Q: What does harmonic transition-state theory on r2SCAN+rVV10//rev-vdW-DF2 give for the reaction Zr(CH3)* → Zr(CH2)* + H* on Al-terminated D023-ZrAl3(110) (remark: the same calculation in rev-vdW-DF2 missed its lab check on barriers; the barrier may be too low, as DFT didn't follow the whole path)?
A: The decadic logarithm of the forward rate coefficient in s⁻¹ at 200 °C is 2.6, the decadic logarithm of the forward rate coefficient in s⁻¹ at 300 °C is 4.1, the decadic logarithm of the forward rate coefficient in s⁻¹ at 400 °C is 5.1 and the log10 kb (s⁻¹ per site, unit coverages) at 300 °C is 6.9.

Q: What does harmonic transition-state theory on RPBE//rev-vdW-DF2 give for the reaction Rh(C2H4)2(acac)* → Rh(C2H4)2* + acac* on Rh(111) precovered with 15.9 Zn per nm² (1.57 nm² cell, acac: acetylacetonate) (remark: DFT didn't follow the whole path; may be too fast, as any rise to the separated fragments isn't counted; the reactant is unbound in this method, so this means little)?
A: The decadic logarithm of the forward rate coefficient in s⁻¹ at 200 °C is -6.5, the decadic logarithm of the forward rate coefficient in s⁻¹ at 300 °C is -3.2 and the decadic logarithm of the forward rate coefficient in s⁻¹ at 400 °C is -1.0.

Q: What does harmonic transition-state theory on optB88-vdW//rev-vdW-DF2 give for the reaction CH3CH(CH3)N* → CH3C(CH3)N* + H* on Al/Cu-terminated η2-CuAl(001) (axes b < c < a) (remark: the same calculation in rev-vdW-DF2 missed its lab check on barriers)?
A: The decadic logarithm of the forward rate coefficient in s⁻¹ at 200 °C is 13.0, the decadic logarithm of the forward rate coefficient in s⁻¹ at 300 °C is 13.1, the decadic logarithm of the forward rate coefficient in s⁻¹ at 400 °C is 13.1 and the log10 kb (s⁻¹ per site, unit coverages) at 300 °C is 8.1.

Q: What does harmonic transition-state theory on RPBE//rev-vdW-DF2 give for Ti(CH3)Cl3* → Ti(CH3)Cl2* + Cl* on the Al-terminated Al3Ti(110) surface?
A: The decadic logarithm of the forward rate coefficient in s⁻¹ at 200 °C is 9.4, the decadic logarithm of the forward rate coefficient in s⁻¹ at 300 °C is 10.2, the decadic logarithm of the forward rate coefficient in s⁻¹ at 400 °C is 10.7, the log10 kb (s⁻¹ per site, unit coverages) at 300 °C is 11.3 and the log10 of the reactive sticking coefficient at 300 °C is -1.1.